Simulation summary

an O vacancy with added H near the interface of amorphous Al2O3 on amorphous SiO2 (1.7 Å into the amorphous SiO2 from interface 1) was studied in HISS (remark: one site in one model; one charge is only metastable; the same calculation in HSE06 missed its lab check), where its transition level above valence band of amorphous Al2O3 (+1/0) equals 6.88 eV.